First-principles data

HISS run on nitrogen substituting for oxygen together with added hydrogen near the amorphous HfO2/amorphous InGa3Zn2O8 interface, 2.3 Å from interface 1 on the amorphous InGa3Zn2O8 side (remark: one site in one model; shallow levels aren't counted; the passivant doesn't stay bonded at the defect; includes a wider rearrangement of the stack; a more oxidized form may be more stable; its depth differs with its charge) finished: stable charge with the Fermi level at the VBM of amorphous InGa3Zn2O8 = 6 e, stable charge with the Fermi level at the CBM of amorphous InGa3Zn2O8 = 0.00 e